| Crystal | Case | Theory | Remark | ³¹P Fermi contact hyperfine constant [MHz] | b(³¹P) (A∥ = a + 2b) [MHz] |
|---|---|---|---|---|---|
| zinc-blende GaP | Hf<sub>Ga</sub> center, charge 0, spin 1/2, about D2 symmetry, nucleus: P with 4 Ga at 2.35 to 2.36 Å, 5.99 Å from the atom with the most spin, mean of 4 alike | HSE06 | the isotropic part lacks core polarization | 15.0 | 1.52 |